First-principles data

Calculations on the dissociation step *CCHCHCCHC → *CCHCHC + *CHC on the (111) facet of Ni with RPBE//rev-vdW-DF2 (remark: not checked against measurements) yield a reaction energy (each species adsorbed separately) of 0.37 eV.
Calculations on the reaction [CH3S]* + Ru(tmm)(CO)3 → [CH3S]Ru(tmm)(CO)2* + CO (Ru(tmm)(CO)3 = tricarbonyl(trimethylenemethane)ruthenium) at a full inhibitor layer of methanethiol (bound by MeSH → CH3S* + ½ H2; 6.3 per nm²) on clean Ru(0001) (in-plane cell area 1.57 nm²) with rev-vdW-DF2//r²SCAN+rVV10 (remark: not checked against measurements; the separated products may be too high) yield a reaction energy (from the separated reactants to the separated products) of 1.54 eV.
Calculations on the elementary step *MoF → *Mo + *F on Mo(321) with RPBE//rev-vdW-DF2 (remark: this method puts whole depositions too far uphill) yield a reaction energy (each species adsorbed separately) of -0.10 eV.
With RPBE//rev-vdW-DF2, we obtain for SiF$_{3}$I(a) → SiF$_{3}$(a) + I(a) on the Si-terminated (111) face of CoSi$_{2}$ (remark: not checked against measurements) a reaction energy (each species adsorbed separately) of -0.96 eV.
With optB88-vdW//r²SCAN+rVV10, we obtain for the reaction [C5H14NSi]* + MoO2Cl2 → Cl* + [C5H14NSi]MoO2Cl* at a full inhibitor layer of (dimethylamino)trimethylsilane (bound by SiMe3(NMe2) → SiC5H14N* + ½ H2; 2.0 per nm²) on bare Co(0001) (1.47 nm² cell) (remark: not checked against measurements; other bonds change too) a reaction energy (from the separated reactants to the adsorbed products) of -2.98 eV.
Calculations on the reaction [C5H9O2]* + Ru(tmm)(CO)3 → [C5H9O2]Ru(tmm)(CO)2* + CO (Ru(tmm)(CO)3 = tricarbonyl(trimethylenemethane)ruthenium) at a full inhibitor layer of pivalic acid (bound by tBuCOOH → C5H9O2* + ½ H2; 3.4 per nm²) on clean Cu(111) (in-plane cell area 1.48 nm²) with rev-vdW-DF2//r²SCAN+rVV10 (remark: not checked against measurements) yield a reaction energy (from the separated reactants to the adsorbed products) of 1.36 eV and a reaction energy (from the separated reactants to the separated products) of 2.24 eV.
Calculations on the reaction HBr* + O* → OH* + Br* on W(110) with RPBE//rev-vdW-DF2 (remark: not checked against measurements) yield a reaction energy (each species adsorbed separately) of -1.05 eV.
With rev-vdW-DF2, we obtain for the reaction Rh(CH3C(O)CHC(CH2)O)(acac)2* → Rh(acac)2* + CH3C(O)CHC(CH2)O* on Rh(211) (acac: acetylacetonate) (remark: this method puts whole depositions too far uphill) a reaction energy (each species adsorbed separately) of -0.77 eV.